Calculated properties

V2ZnN(10-10) slab (No. 194), 5.0 Å film by r2SCAN+rVV10 -> calculated band gap 0.0 eV